Calculations on the (115) surface of Sc3C2 (space group Fddd) with PBEsol yield a workfunction of 2.69 eV.
With r2SCAN, we obtain for the TiMoB3 (151) surface (space group Cmcm) a workfunction of 4.32 eV.
Calculations on the BaAuSi (11-24) surface (space group P63/mmc) with r2SCAN yield a workfunction of 3.00 eV.
With r2SCAN, we obtain for the TbCu2Si2 (112) surface (space group I4/mmm) a workfunction of 4.39 eV.
Calculations on the LaB2C (001) surface (space group Pbam) with r2SCAN yield a workfunction of 2.60 eV.
Calculations on the (111) surface of Ho3Ga5 (space group Cmcm) with r2SCAN yield a workfunction of 3.33 eV.
With r2SCAN, we obtain for the (101) surface of Zr2Si (space group I4/mcm) a workfunction of 3.25 eV.
Calculations on the TiZnSb2 (100) surface (space group I-42d) with r²SCAN+rVV10 yield a workfunction of 4.64 eV.
With r2SCAN, we obtain for the (310) surface of Na (space group P42/mnm) a workfunction of 2.79 eV. Experiment gives Na (Im-3m) a work function of 2.75 eV (very pure sample).
With r²SCAN+rVV10, we obtain for the Ru2VIn (110) surface (space group Fm-3m) a workfunction of 4.61 eV.
Calculations on the (10-13) surface of Sc6HfZr2N6 (space group P-31m) with r²SCAN+rVV10 yield a workfunction of 3.58 eV.
With r2SCAN, we obtain for the (0001) surface of Eu2Pd6Si (space group R-3m) a workfunction of 4.41 eV.